Computed values

wurtzite-type BeO with magnesium substituted on 25% of the cation sites, stress-free, one quasi-random Be36Mg12O48 cell by r2SCAN+rVV10 (remark: not checked against measurements) → electromechanical coupling kt² 6.4 %